In5Bi2Te (Cm) | r2SCAN+rVV10 | net magnetic moment μ 0.00 μB per atom
V2TeO7 (P21212) | r²SCAN | net magnetic moment μ 0.00 μB per atom
Fe2Co3Pd6Sn (P4/mmm) | r²SCAN (remark: the magnetic order is undecided) | net magnetic moment μ 1.01 μB per atom
tetragonal Sc5GeS4 (I4/m) | r²SCAN | net magnetic moment μ 0.00 μB per atom
Li2HfNb6O11 (P-3m1) | r2SCAN0 | net magnetic moment μ 0.00 μB per atom
monoclinic NaCa2YTe4 (P2/m) | r2SCAN+rVV10 | net magnetic moment μ 0.00 μB per atom
Zr7C6Bi2 (P-3m1) | r²SCAN | net magnetic moment μ 0.00 μB per atom
rhombohedral NaCu2Sn (R-3m) | r2SCAN+rVV10 | net magnetic moment μ 0.00 μB per atom
Ho5Si2B8 (P4/mbm) | r²SCAN (remark: 4f moments left out) | net magnetic moment μ 0.00 μB per atom
monoclinic Sr7Cu16CdSi8Se32 (C2) | r2SCANh | net magnetic moment μ 0.00 μB per atom
Pd3Se (Cmcm) | r²SCAN | net magnetic moment μ 0.00 μB per atom
tetragonal LaN4 (I41/amd) | r2SCAN+rVV10 | net magnetic moment μ 0.00 μB per atom
trigonal Cs2Ge2Si2O9 (P-3) | r²SCAN | net magnetic moment μ 0.00 μB per atom
CaCd2Zn3 (Cmmm) | r²SCAN | net magnetic moment μ 0.00 μB per atom
trigonal Os5Cu2Zn2H (P-3m1) | r²SCAN | net magnetic moment μ 0.00 μB per atom
rhombohedral Pt4Ga3Ge4 (R3m) | r²SCAN | net magnetic moment μ 0.00 μB per atom